crystal  symmetry  system  functional  formation energy [eV]
Cs2MnF6  Fm-3m  neutral Cs vacancy, 36-atom cell, from the pure elements  GGA-PBEsol  5.9
Ge6Si  C2/m  neutral Ge monovacancy (site 5 of 6), 56-atom cell, Ge-rich  MACE-MPA-0 (machine-learned potential)  2.0
InGaCuO4  R3m  neutral O vacancy (next to 1 Ga), 28-atom cell, from the pure elements  GGA-PBE  3.0
ReO3-type AlF3  -  neutral Li interstitial defect, 32-atom cell, F-rich  SevenNet-l3i5 (machine-learned potential)  0.0